r²SCAN predicts that an O atom (bonded to 2 In and 2 Zn; 3.75 Å from the defect) at interstitial H (charge +1; as a hydroxyl; nearest metals In at 2.6 Å, In at 2.7 Å, In at 2.8 Å, Ga at 2.8 Å and Zn at 2.9 Å) in a-InGaZnO4 (cooling rate 270 K/ps) (remark: such values missed their lab check; a learned potential made the glass; includes a lasting rearrangement of the glass) has a ¹⁷O quadrupolar coupling constant C_Q of 4.12 MHz and a η (EFG) of 0.51.